Simulation summary

Compound, Symmetry, System, Theory, Remark, Net spin on the atom (in its Voronoi cell) [electrons]
diamond cubic elemental silicon, -, "substitutional silver atom, charge 0, spin 1/2, about Cs symmetry, nucleus: Si with 3 Si at 2.32 to 2.35 Å and 1 Ag at 2.48 Å, 3.97 Å from the atom with the most spin", PBEsol on HSE06 geometries, not the lowest state that a search found; not HSE06's ground state; may be spin-contaminated; sensitive to the k-mesh, -0.164
monoclinic hafnium(IV) oxide, -, "molybdenum dopant on a hafnium site, charge -3, spin 1/2, about C1 symmetry, nucleus: Mo with 5 O at 2.04 to 2.27 Å and 1 Hf at 2.74 Å, part of the defect and with the most spin", DD-PBE0 on HSE06 geometries, this charge is never the stable one, 0.985
4H-carborundum, -, "fluorine-oxygen pair (F(i)–O(i)), 4H polytype, charge 0, spin 1/2, about Cs symmetry, nucleus: Si with 4 C at 1.88 to 1.91 Å, 4.6 Å from the atom with the most spin", r²SCAN on HSE06 geometries, this charge is never the stable one, 0.025
beta-trisilicon tetranitride, -, "yttrium dopant on a silicon site, charge -2, spin 1/2, about Cs symmetry, nucleus: Si with 4 N at 1.72 to 1.73 Å, 7.39 Å from the atom with the most spin", PBEsol on HSE06 geometries, this charge is never the stable one, 0.004
alpha-quartz SiO2, P3221, "N on O's site next to interstitial Cu, charge +2, spin 1, about C1 symmetry, nucleus: Cu with 1 N at 1.85 Å and 2 O at 1.91 to 2.21 Å, part of the defect, 1.85 Å from the atom with the most spin", PBEsol on HSE06 geometries, -, 0.637